First-principles data

| Compound | Symmetry | Case | Functional | Result | measured |
|---|---|---|---|---|---|
| Pd3Pt3Cu4 | P2/m | 1 + 1 superlattice | PBEsol | computed band-gap energy 0.00 eV | - |
| Ti2Nb2MoCo3 | P4mm | 2:2 superlattice | PBEsol | net magnetization 0.29 Bohr magnetons per atom | - |
| CsHTe | P2_1/m | - | PBEsol | formation enthalpy -0.53 eV per atom | - |
| Ba2Ca2Mg3Cd | Cmm2 | 2:2 superlattice | r²SCAN | formation enthalpy -0.11 eV per atom | - |
| Bi2TaNbO8 | P2 | 1:1 superlattice | DD-r²SCANH | computed band-gap energy 3.77 eV | - |
| HfBiSb | Pma2 | 2 + 2 superlattice | PBEsol | isotropic shear modulus μ (Hill approximation) 33.63 GPa; VRH-averaged elastic modulus E 89.43 GPa; Poisson's ratio from the Hill-averaged bulk and shear moduli 0.330; longitudinal acoustic velocity (polycrystalline average) 3.423 km/s; shear sound speed (polycrystalline) 1.726 km/s; Debye temperature (elastic) 197.1 K | - |
| Nb5Pd | P4/mmm | - | PBEsol | volume 17.1 Å³/atom | - |
| fluorite CeO2 | - | - | HSE06 | length of lattice vector a 5.395 Å; density ρ 7.282 g/cc; average nearest-neighbour interatomic distance 2.336 Å; average distance between Ce and its 8 nearest neighbours 2.336 Å | a = 5.411 Å (fluorite, powder, after six TPR/OSC redox cycles, XRD), density = 7132 kg/m³ (296 K) |